Simulation summary

When α-MoO3(010) following HF adsorption on the bare surface to θ = 10.8 nm⁻² (in-plane supercell area: 1.29 nm2) is calculated with r2SCAN+rVV10 (remark: a rebuilt layer, which a real surface needn't reach; the slab may be too thin), the average Bader charge before modification on lifted surface O bonded to 3 added H is -0.83 e and the mean Bader charge after the modification, lifted surface O bonded to 3 H of the added atoms is -1.25 e.

We ran r2SCAN+rVV10 on initially bare rutile SnO2(110), after replacing 1.6 O per nm² by S (in-plane supercell area: 1.29 nm2) (remark: sensitive to the slab's thickness) and found that its average Bader charge, before surface modification, on surface Sn atoms that receive 1 added S is 2.57 e, its q_Sn from Bader analysis, averaged over surface Sn with 1 bonded added S, after modification is 2.40 e, its initial mean bond distance to back-bonded O neighbours, intact bonds, for surface Sn that takes up 1 added S is 2.104 Å and its average length of the unbroken Sn–O back bonds after surface modification, for surface Sn atoms with 1 added S attached is 2.102 Å.

We ran r2SCAN+rVV10 on initially bare α-quartz SiO2(0001), closed by siloxane bridges, after replacing 3.5 O per nm² by S (in-plane supercell area: 1.44 nm2) and found that its average Bader charge, before surface modification, on surface Si atoms that receive 1 added S is 3.35 e, its q_Si from Bader analysis, averaged over surface Si with 1 bonded added S, after modification is 3.23 e, its initial mean bond distance to back-bonded O neighbours, intact bonds, for surface Si that takes up 1 added S is 1.611 Å and its average length of the unbroken Si–O back bonds after surface modification, for surface Si atoms with 1 added S attached is 1.621 Å.

When the (11-20) face of 4H-SiC, initially bare, after uptake of 29.8 F per square nanometre (in-plane supercell area: 1.07 nm2) is calculated with r2SCAN+rVV10 (remark: a rebuilt layer, which a real surface needn't reach), the average Bader charge before modification on lifted surface Si bonded to 3 added F is 2.75 e, the mean Bader charge after the modification, lifted surface Si bonded to 3 F of the added atoms is 3.30 e, the mean interatomic distance r(Si–C) in the unmodified structure for back bonds that remain intact when surface Si binds 3 added F and is lifted is 1.749 Å and the ⟨d(Si–C)⟩ after modification (unbroken back bonds, lifted surface Si bound to 3 added F) is 1.864 Å.

We ran r2SCAN+rVV10 on Ir(100) + 6.8 Br/nm² (adsorbed on the bare surface) (in-plane supercell area: 1.18 nm2) and found that its average Bader charge, before surface modification, on surface Ir atoms that receive 1 added Br is -0.06 e, its q_Ir from Bader analysis, averaged over surface Ir with 1 bonded added Br, after modification is 0.09 e, its avg. Ir-Ir back bond length, surface before modification, intact bonds, surface Ir with 1 added Br is 2.673 Å and its mean interatomic distance along intact Ir–Ir back bonds in the modified surface, for surface Ir binding 1 added Br is 2.684 Å.

We ran r2SCAN+rVV10 on initially bare Ag(100), after adsorbing 24.1 O per nm² (1.33 nm² cell) (remark: a rebuilt layer, which a real surface needn't reach; the slab may be too thin) and found that its average Bader charge, before surface modification, on surface Ag atoms that receive 2 added O is 0.01 e, its q_Ag from Bader analysis, averaged over surface Ag with 2 bonded added O, after modification is 0.46 e, its avg. Ag-Ag back bond length, surface before modification, intact bonds, surface Ag with 2 added O is 2.883 Å and its mean interatomic distance along intact Ag–Ag back bonds in the modified surface, for surface Ag binding 2 added O is 3.126 Å.

When (001)-oriented anatase-phase TiO2 with HCl adsorbed on its previously bare surface at an areal density of 5.5 nm⁻² (in-plane supercell area: 1.28 nm2) is calculated with r2SCAN+rVV10 (remark: a rebuilt layer, which a real surface needn't reach; the starting surface has a lower form), the average Bader charge, before surface modification, on surface Ti atoms that receive 1 added Cl is 2.29 e, the q_Ti from Bader analysis, averaged over surface Ti with 1 bonded added Cl, after modification is 2.30 e, the initial mean bond distance to back-bonded O neighbours, intact bonds, for surface Ti that takes up 1 added Cl is 1.929 Å and the average length of the unbroken Ti–O back bonds after surface modification, for surface Ti atoms with 1 added Cl attached is 1.919 Å.

We ran r2SCAN+rVV10 on GaN(0001), with three F for every four top Ga atoms, after adsorbing 5.7 HF per nm² (1.05 nm² cell) (remark: a rebuilt layer, which a real surface needn't reach; the polar slab has an unscreened field) and found that its average Bader charge before modification on lifted surface N bonded to 3 added H is -1.66 e and its mean Bader charge after the modification, lifted surface N bonded to 3 H of the added atoms is -1.22 e.